{"formula": "a-InGaZnO₄ (cooling rate 3 K/ps)", "case": "O atom (bonded to 1 In and 2 Ga; 3.81 Å from the defect) at interstitial H (charge -1; as a hydroxyl; nearest metals Ga at 2.3 Å, Ga at 2.5 Å, In at 2.7 Å, In at 2.9 Å and Ga at 2.9 Å)", "xc": "LAK on r2SCAN geometries", "remark": "such values missed their lab check; a learned potential made the glass; it may ionize in a larger cell; metals trap two of the electrons, and in HSE06 such forms are almost never as stable as charge +1; includes a lasting rearrangement of the glass", "C_Q(¹⁷O) [MHz]": 5.39}